formula  space group  system  theory  remark  lattice thermal conductivity [W/(m K)]  isotopically pure lattice thermal conductivity [W/(m K)]  lattice thermal conductivity in 100 nm grains [W/(m K)]  lattice thermal diffusivity [mm²/s]  isochoric heat capacity [MJ/(m³ K)]  heat capacity weighted anharmonic linewidth percent of frequency
Ca4O9Ta2  P-3c1  600 K  r²SCAN  -  2.7  2.7  2.2  0.93  2.87  4.5
L12 Ni3Si  -  600 K  r²SCAN  metallic, and in good metals electrons carry most of the heat; by r2SCAN, their part is 20 W/(m K) at 300 K; the lattice part leaves out scattering by electrons, so may be too high  5.6  5.6  4.6  1.4  3.87  4.4